hydrogen adatom on the clean TiN (100) surface, surface coverage 0.86 /nm² by vdW-DF2 (remark: the same calculation in r2SCAN+rVV10 missed its lab check) -> adsorption energy, negative when adsorption is favourable -2.35 eV, adsorption energy with respect to 1/2 H2(g) 0.10 eV
a 4-layer stack of MoS2 in AbA BcB CbC AcA stacking, sites lettered from the bottom, anions in capitals by HSE06 on r2SCAN+rVV10 geometries (remark: not checked against measurements) -> calculated VBM–CBM gap 1.53 eV